CdIn2GeP4 in I-42m was studied in HSE, where its magnetic moment per atom equals 0.00 μ_B/atom.
Within r²SCAN, Fe2WB3 in Cmcm is found to have a magnetic moment per atom of 0.00 μ_B/atom.
Within r²SCAN, Fe2BaAs2 in I4/mmm is found to have a magnetic moment per atom of 0.00 μ_B/atom.
Re2WTe4 in P-1 was studied in r²SCAN+rVV10, where its magnetic moment per atom equals 0.00 μ_B/atom.
Mg2AcSi2 in P4/mmm was studied in r²SCAN, where its magnetic moment per atom equals 0.00 μ_B/atom.
InNb6Mg in Pm-3 was studied in r²SCAN, where its magnetic moment per atom equals 0.00 μ_B/atom.
Within r²SCAN, VMgO3 in R3c is found to have a magnetic moment per atom of 0.20 μ_B/atom.
GaAlO3 in R3c was studied in r²SCAN, where its magnetic moment per atom equals 0.00 μ_B/atom.
Within r²SCAN, Sn2InSbO8 in Immm is found to have a magnetic moment per atom of 0.00 μ_B/atom.
IrYH6 in F-43m was studied in r²SCAN, where its magnetic moment per atom equals 0.00 μ_B/atom.
NiBa2TeO6 in Fm-3m was studied in r²SCAN+U, where its magnetic moment per atom equals 0.00 μ_B/atom.
Within HSEsol, ScHgCsSe3 in P3m1 is found to have a magnetic moment per atom of 0.00 μ_B/atom.
Within r²SCAN, PrAuAl in Pnma (remark: 4f moments left out) is found to have a magnetic moment per atom of 0.00 μ_B/atom.
TiV3Mn6Fe8Si6 in Pmmm was studied in r²SCAN, where its magnetic moment per atom equals 0.00 μ_B/atom.
WLi2N2 in P6_3/mmc was studied in r²SCAN, where its magnetic moment per atom equals 0.00 μ_B/atom.
Within HSEsol, wurtzite BN is found to have a magnetic moment per atom of 0.00 μ_B/atom.
NaBa2La2AsS4 in C2/m was studied in r²SCAN, where its magnetic moment per atom equals 0.00 μ_B/atom.
Pt3Sr2BaH12 in C2/c was studied in r²SCAN+rVV10, where its magnetic moment per atom equals 0.00 μ_B/atom.
CaH2 in P4_2/mnm was studied in r²SCAN, where its magnetic moment per atom equals 0.00 μ_B/atom.
Sb6Te13 in R-3m was studied in rev-vdW-DF2, where its magnetic moment per atom equals 0.00 μ_B/atom.
Within r²SCAN, RhAsSe in P2_13 is found to have a magnetic moment per atom of 0.00 μ_B/atom.
Within B3LYP, CaGe3Se4 in P1 is found to have a magnetic moment per atom of 0.00 μ_B/atom.
Within r²SCAN, Ru4NdLa4As2P2O6 in I4/mmm (remark: 4f moments left out) is found to have a magnetic moment per atom of 0.00 μ_B/atom.
La3MoO6 in R-3 was studied in r²SCAN+U (remark: the magnetic order is undecided), where its magnetic moment per atom equals 0.00 μ_B/atom.